Computed values

formula  functional  remark  result
gaseous RuCl3  ωB97M-V//PBE0-D3(BJ)  -  energy of the sextet relative to the quartet 38.8 kJ/mol; energy of the doublet relative to the quartet 37.7 kJ/mol
gaseous FeCl  ωB97M(2)//PBE0-D3(BJ)  a ground state's spin is unsure  energy of the sextet relative to the quartet -3.2 kJ/mol
gaseous FeBr  r²SCAN-D4//PBE0-D3(BJ)  a ground state's spin is unsure  energy of the sextet relative to the quartet -7.4 kJ/mol
gaseous RuI3  PBE0-D3(BJ)  -  energy of the sextet relative to the quartet 16.5 kJ/mol; energy of the doublet relative to the quartet 40.6 kJ/mol